Computed values

## Ca2Ir2Ni in Immm, (100) surface, 4.3 Å film
DFT (LDA) results
surface formation energy: 1.90 J/m²

## LiCaAs in P4/nmm, (100) surface, 10.5 Å film
MACE-MPA-0+D3(BJ) (machine-learned potential) results
surface formation energy: 1.21 J/m²